r²SCAN+rVV10 predicts that a (100) slab of Lu3 O6 Rh1 (P2_1/c, No. 14) has a surface energy per unit area of 1.91 J/m².

r2SCAN predicts that a (001) slab of C5 Ta1 Tc4 W1 Zr4 (P4mm, No. 99) has a surface energy per unit area of 1.63 J/m².

r²SCAN+rVV10 predicts that a (001) slab of Bi1 Fr3 Pt2 Rb1 Sb3 (Pm, No. 6) has a surface energy per unit area of 0.25 J/m².

r²SCAN+rVV10 predicts that the (201) surface of Tc2SBr2Cl4 (C2/m) has a surface energy per unit area of 0.14 J/m².

r2SCAN predicts that a (001) slab of Ir1 Mn3 (Cmcm, No. 63) has a surface energy per unit area of 1.87 J/m².

r2SCAN gives a (211) slab of melilite-type Y2Be2SiO7 a surface energy per unit area of 1.67 J/m².

r2SCAN gives a (100) slab of Cu1 Ga1 Mn2 (P4/mmm, No. 123) a surface energy per unit area of 1.47 J/m².

r2SCAN predicts that the (001) surface of AgThNTe (P4/nmm) has a surface energy per unit area of 0.65 J/m².

r2SCAN predicts that a (01-12) slab of Al1 Hf2 Ir1 Li2 Pt1 Sn1 (R3m, No. 160) (remark: may be polar) has a surface energy per unit area of 1.71 J/m².

PBEsol predicts that a (001) slab of ScTi14FeC15H (I-4m2, No. 119) has a surface energy per unit area of 1.91 J/m².

r2SCAN predicts that a (11-23) slab of Fe6 Mo1 Ti2 (R-3m, No. 166) has a surface energy per unit area of 2.66 J/m².

r2SCAN predicts that the (11-20) surface of Sm2Mn2Co15 (R-3m) has a surface energy per unit area of 2.09 J/m².